B2 LaTl by r²SCAN+rVV10 -> formation energy -0.55 eV per atom
N4Sn3Ti6 in P-6m2 by r²SCAN -> formation energy -1.25 eV per atom
Cl2Cu3Se in Imm2 by r²SCAN -> formation energy -0.45 eV per atom
B16HTi8 in P-6m2 by r²SCAN -> formation energy -1.01 eV per atom
Al6Bi2C12Hf3NaZr6 in R-3m by r²SCAN -> formation energy -0.70 eV per atom
InTa3Si6N12 in P-62m by r²SCAN+rVV10 -> formation energy -1.16 eV per atom
NbSiO in Cmcm by r²SCAN -> formation energy -1.14 eV per atom
ordered RuGe0.25Si0.75 in R3 by r²SCAN -> formation energy -0.55 eV per atom
Au3Re4Ta8 in I4/mmm by r²SCAN -> formation energy -0.25 eV per atom
Ir13Y5 in P-6m2 by r²SCAN -> formation energy -0.74 eV per atom
NiSi3Zr3 in C2/m by r²SCAN -> formation energy -0.97 eV per atom
Cd5Ga6O14 in Cmc2_1 by r²SCAN -> formation energy -1.73 eV per atom